Simulation summary

* Y2ZnAl (Amm2), Li substituting for Zn, 1 in 6: DFT (r2SCAN) energy of substitution 1.09 eV
* AgY$_{2}$Ge$_{2}$ (P4/mbm, #127), neutral interstitial nitrogen (N$_\text{i}$), 30-atom supercell, elemental reference states: DFT (r2SCAN) E$_{form}$ -1.36 eV
* MgGa2GeN4 (I-42m), (100) surface, 6.9 Å film: DFT (r2SCAN) CBM depth below vacuum 5.84 eV
* Ga$_{3}$PtSr (Cmcm, #63), (100) facet, 9.4 Å thick film: GAM (remark: doubtful: it includes the strain energy of another functional's geometry) surface energy γ 0.80 J/m^2
* BiSn$_{2}$Sr$_{2}$ (Cmmm, #65), (110) facet, 8.7 Å thick film: DFT (PBEsol) theoretical energy gap 0.00 eV
* CaPt2GeSi (P4/nmm), neutral Pt interstitial, 30-atom cell, from the pure elements: r2SCAN+SOC E$_{form}$ 1.13 eV
* Ga4BP4Sb, (11-20) film, about 8 Å thick (on the ordered crystal's own axes): DFT (r2SCAN) CBM depth below vacuum 4.34 eV
* Cd$_{4}$MgS$_{5}$ (Cm, #8), phosphorus on the sulfur site (P$_\text{S}$) (site 2 of 5), 1 out of 15: DD-r2SCANH (remark: doubtful) theoretical widest band gap in the vicinity of the Fermi level 1.708 eV, net spin magnetic moment per cell 1 μB
* PtIr$_{3}$Eu$_{2}$ (R-3m, #166): MACE-MPA-0 (machine-learned potential) E$_{f}$ -0.60 eV per atom
* Sr$_{2}$SiF$_{8}$ (C2/m, #12), (001) facet, 8.7 Å thick film: DFT (r2SCAN) ionisation energy 6.55 eV
* dittmarite-type KH$_{2}$MnPO$_{5}$, (100) facet, 5.7 Å thick film: DFT (r2SCAN) (remark: not the ground state) extent of the slab's atomic coordinates along the surface normal 4.831 Å, minimum distance between any two atoms 0.977 Å
* Ni$_{3}$Rh$_{4}$Pt (Pmm2, #25): DFT (r2SCAN) volume 13.0 Å3/atom
* NbMnCd$_{2}$O$_{6}$ (C2, #5): r2SCANh (remark: not the ground state) maximum site-projected spin moment 3.465 μB
* Pd$_{9}$Ca$_{2}$Sb$_{4}$ (P-3m1, #164): OFR2 (remark: doubtful: it includes the strain energy of another functional's geometry) E$_{f}$ -0.55 eV per atom
* Al$_{3}$B$_{3}$P$_{4}$As$_{2}$ (Cm, #8), gallium on the boron site (Ga$_\text{B}$) (next to 1 As and 3 P), 1 out of 6: DFT (PBEsol) energy of substitution -1.18 eV
* Fe$_{3}$Al (triiron aluminide) (Fm-3m, #225): DFT (PBEsol) average DOS within approximately ±0.4 eV of the Fermi level 1.049 states/eV per atom, spin polarization near the Fermi level -18.11 %, maximum site-projected spin moment 2.346 μB [experiment: ordered moment 2.16 μB (DO3, for Fe, 298 K, Fe_II site (8 Fe neighbours), spin moment, neutron diffraction)]
* Lu$_{4}$S$_{3}$O$_{4}$ (Amm2, #38): DFT (r2SCAN) conduction-band effective mass 0.34 m_e
* GaAg$_{2}$SrSi (I4mm, #107), (100) facet, 6.7 Å thick film: DFT (PBEsol) average DOS within approximately ±0.2 eV of the Fermi level 0.563 states/eV per atom
* Al$_{8}$Pt$_{4}$MoTaTi$_{2}$ (Fmm2, #42): vdW-DF3-opt1 (remark: doubtful: it includes the strain energy of another functional's geometry) E$_{f}$ -0.46 eV per atom
* La$_{3}$SO$_{3}$ (R-3, #148), neutral interstitial copper (Cu$_\text{i}$), 28-atom supercell, elemental reference states: PET-OMat-S+D3(BJ) (machine-learned potential) E$_{form}$ 0.38 eV
* FeCoSn4 (I422): DFT (PBEsol) average DOS within approximately ±0.2 eV of the Fermi level 0.738 states/eV per atom, spin polarization near the Fermi level -35.11 %, maximum site-projected spin moment 1.274 μB
* Ni$_{2}$CoFe$_{9}$Mn$_{3}$ (Cm, #8): MACE-MPA-0 (machine-learned potential) compression modulus 97 GPa
* hexagonal Mn3Ge (P63/mmc), Sc substituting for Mn, 1 in 18: r2SCAN+rVV10 energy of substitution -0.62 eV
* Mg$_{3}$N$_{2}$ (trimagnesium dinitride) (Ia-3, #206), germanium on the magnesium site (Ge$_\text{Mg}$), 1 out of 24: SCAN+rVV10 (remark: doubtful: it includes the strain energy of another functional's geometry) energy of substitution 3.52 eV
* L10 CuAu (P4/mmm, #123), molybdenum on the copper site (Mo$_\text{Cu}$), 1 out of 16: DFT (PBEsol) average DOS within approximately ±0.4 eV of the Fermi level 0.402 states/eV per atom
* Ga$_{3}$Y (R-3m, #166), (10-11) facet, 10.4 Å thick film: DFT (PBEsol) surface energy γ 1.07 J/m^2
* BeSiSb$_{2}$ (I-42d, #122): SevenNet-l3i5+D3(BJ) (machine-learned potential) (remark: without LO-TO splitting) highest Γ-point phonon frequency 491 cm^-1
* Ni$_{2}$TiSi$_{6}$ (P-3m1, #164), (10-10) facet, 6.4 Å thick film: DFT (PBEsol) WF 4.86 eV
* V$_{3}$B$_{4}$ (Immm, #71), (010) facet, 4.5 Å thick film: hybrid DFT (HSE06) theoretical energy gap 0.00 eV
* CuRhTi$_{6}$ (I4/mmm, #139), (100) facet, 6.4 Å thick film: DFT (r2SCAN) WF 4.12 eV
* BaAuSbTe3 (P21/m), Bi substituting for Te (next to 1 Au and 2 Sb), 1 in 12: PET-MAD-S 1.6 (machine-learned potential) energy of substitution 1.13 eV
* Sc$_{8}$As$_{3}$PSe$_{4}$ (R-3m, #166), sulfur on the selenium site (S$_\text{Se}$) (site 1 of 2), 1 out of 8: PET-OMAD-S (machine-learned potential) energy of substitution -0.36 eV